Compound & Symmetry & Case & Method & Remark & Result \\
\hline
Al$_2$O$_3$/GaN(0001) & - & Al atom (bonded to 1 H at 1.66 Å and 5 O at 1.80 to 2.01 Å; bonded to the added H; 3.6 Å into the amorphous Al2O3 from the interface at the N face (000-1) of GaN) at interstitial H (charge -1; 3.2 Å into the amorphous Al2O3 from the interface at the N face (000-1) of GaN) in a stack & PBEsol ΔSCF on HSE06 geometries & atoms' shifts narrowly missed their lab check; one small model of the interface; the glass has partly ordered; includes a wider rearrangement of the stack; the frozen core made Al's shifts 12% off in test molecules & ΔE$_B$(Al 2p) relative to the same atom in the defect-free system -0.88 eV; Al 2p ΔBE, initial-state part (with defect minus without, same atom) -0.68 eV; Al 2p chemical shift due to final-state effects, relative to the same atom in the defect-free system -0.20 eV \\
monoclinic hafnium(IV) oxide & P2$_1$/c & Mg-S pair (Mg$_{Hf}$–S$_{O}$), charge +1, spin 1/2, on the O site with 3 Hf at a mean 2.08 Å, about C1 symmetry, nucleus: Hf with 7 O at 2.02 to 2.25 Å and 1 S at 3.15 Å, 3.15 Å from the atom with the most spin & r2SCAN on HSE06 geometries & this charge is never the stable one; the isotropic part lacks core polarization & A$_{iso}$(¹⁷⁷Hf) 13.5 MHz; dipolar ¹⁷⁷Hf hyperfine coupling constant T (A∥ = a$_{iso}$ + 2T) 1.36 MHz \\
Zn on Ir's site in amorphous Ir45Ta55 & - & mean over sites & RPBE on r2SCAN geometries & the same calculation in r2SCAN missed its lab check; a learned potential made the glass; only 2 sites gave a value; sites were chosen for an easy hop of the host's atom & vacancy-hop activation energy relative to Ir self-diffusion (migration barrier difference minus binding energy) -0.09 eV \\
RhCl(CO)$_2$(ads) → RhCl(CO)(ads) + CO(ads) on Cl-covered Rh(211), initial Cl coverage 5.6 atoms nm⁻² & - & surface cell area 1.07 nm² & RPBE//rev-vdW-DF2 & the layer rearranges into a higher form than its reference, and a lower one may exist; any barrier to entering the layer is left out & energy of the activated complex relative to the reactant in the gas phase -0.37 eV \\